First-principles data

ordered Na$_{0.5}$Cs$_{0.5}$LaTe$_2$ [P2/m] by MACE-MPA-0 (machine-learned potential) (remark: without LO-TO splitting) -> maximum zone-center phonon frequency (no LO-TO splitting) 142 cm^-1
ScAlCl$_6$ [C2] by r2SCAN+D3(BJ) -> calculated lowest direct bandgap 4.253 eV
ordered In$_{0.2}$Ga$_{0.8}$Sb [R3m], at a pressure of 4.5 GPa by r2SCAN meta-GGA -> a 4.285 angstrom, cell parameter along the c axis 52.67 angstrom, crystallographic density D$_x$ 5.962 g cm⁻³, mean NN distance 2.606 angstrom, minimum first-shell distance around Ga 2.583 angstrom, distance from gallium to the furthest atom in its first coordination sphere 2.612 angstrom
La$_2$RuGaSb [P4/mmm] by r2SCAN+rVV10 -> DOS near E$_F$ (about ±0.2 eV) 0.407 states/eV per atom
MnFeZn4 [P4/mmm], +0.8% uniaxial strain along [100] by r2SCAN meta-GGA -> calculated bandgap energy 0.00 eV
MgGa$_2$S$_2$Te$_2$ [C2] by HSE06 hybrid DFT -> Debye temperature (elastic) 239.8 K
ordered GaAs$_{0.5}$Sb$_{0.5}$ [R-3m] by HSE06 hybrid DFT -> calculated bandgap energy 0.00 eV [measured: GaAs0.5Sb0.5 (alloy, F-43m): band gap 0.81 eV]
ordered Hg$_{0.5}$Zn$_{0.5}$SnBi$_2$ [I-4] by vdW-DF3-opt2 -> V/N 36.7 Å³/atom